Simulation summary

crystal & functional & activation barrier from the adsorbed reactant [eV] \\
\hline
H-elimination step cyclo[C(CHCH)CHCHCHCHCH]* → cyclo[C(CHC)CHCHCHCHCH]* + H* on an Ru(10$\bar{1}$1) slab & RPBE//rev-vdW-DF2 & 0.47 \\